First-principles data

We ran r²SCAN on In₇ZnAg₂ (110) (space group I4/mmm, No. 139) and found that its work function is 4.1 eV.
We ran isotropic Eliashberg theory in r2SCAN on ZnTc₁₆Zr₄Sc₃ (space group P3m1, No. 156) (spin-orbit: if heavy) and found that its superconducting temperature by isotropic Eliashberg theory in r2SCAN, with any correction for spin-orbit coupling is 17.2 K.
We ran r²SCAN on V₃TiO (space group P4/nmm, No. 129) and found that its formation energy is -1.1 eV per atom.
When Ti2NbCN2 (space group R-3m) is calculated with r²SCAN, the net magnetic moment is 0.0 μB per atom.
We ran r²SCAN on InO (space group Pbca, No. 61) and found that its net magnetic moment is 0.0 μB per atom.
When Y2CTe (space group R-3m) is calculated with r2SCAN+rVV10, the formation energy is -1.1 eV per atom.
We ran GGA-PBEsol on RhSn (space group P-62m) and found that its shear modulus is 72 GPa and its Young's modulus is 187 GPa.
When In₂GeTe (space group I4̄2d, No. 122) is calculated with r²SCAN, the density is 5.45 g/cm³ and the cohesive energy is 2.98 eV/atom.
When Ta₇DyO₁₉ (space group P6̄c2, No. 188) is calculated with r²SCAN, the density is 8.67 g/cm³ and the energy above competing phases is -3 meV/atom.
We ran r²SCAN on Pd₃NaSe₄ (space group Pm3̄n, No. 223) and found that its formation energy is -0.4 eV per atom.
When ThPt₂Se₂S₂ (space group C2/c, No. 15) is calculated with r2SCAN+rVV10, the volume is 21 Å³ per atom.
When Tl₆TeO₁₂ (space group R3̄, No. 148) is calculated with r²SCAN, the net magnetic moment is 0.0 μB per atom.